ordered Zr0.5Ti0.5SnSSe3 (space group Cm, no. 8)
functional: GW (G₀W₀@r2SCAN)
remark: doubtful
calculated E_gap: 1.03 eV

SnCaSr (space group F-43m, no. 216)
functional: DFT-HSE06
calculated E_gap: 1.05 eV

Sn2Li2Se3 (space group C2/m, no. 12)
functional: B3PW91
calculated E_gap: 1.10 eV

AlSc2Si2 (space group Immm, no. 71)
functional: HSEsol
calculated E_gap: 0.00 eV

MoTiSSe3 (space group P3m1, no. 156), biaxial ε_∥ = +1.6%, (0001) plane
functional: HSE06+D3(BJ)
calculated E_gap: 0.00 eV

Sc2InYTe2 (space group P4mm, no. 99), +1.6% (001) biaxial strain, out-of-plane dimension fixed
functional: DFT-HSE06
calculated E_gap: 0.00 eV

Mg2SiTe4 (space group I-42m, no. 121)
functional: AM05
calculated E_gap: 1.62 eV

PtAs (space group P-3m1, no. 164)
functional: DFT-HSE06
calculated E_gap: 0.00 eV

MgTi2 (space group C2/m, no. 12)
functional: HSEsol
calculated E_gap: 0.00 eV

AgCd2InSe2S2 (space group Fmm2), on the lattice of NaCd2InSe2S2
functional: DFT-HSE06
calculated E_gap: 1.35 eV

HgZnCuBS4 (space group I-4, no. 82)
functional: DFT-PBEsol
calculated E_gap: 0.79 eV

K3LuBr6 (space group R3)
functional: HISS+SOC
calculated E_gap: 6.15 eV